DFT results

With r²SCAN+rVV10, we obtain for a surface Ta atom (bonded to 5 N, and to Cl of the adsorbate; 0.5 Å below the adsorbate-free surface's top heavy atom; one of 4 alike) beside reacted GeCl4 (split into Cl2Ge (on Ta) and 2 × Cl (on Ta)) on clean c-TaN(100) with a distorted structure (0.65 nm⁻² coverage) (remark: the thin slab distorts; the surface is metastable, as it has a lower form; other products may be lower) a shortest bond length Ta-N of 2.16 Å, a longest bond length Ta-N of 2.31 Å and a bond length Ta-Cl (to the adsorbate) of 2.40 Å.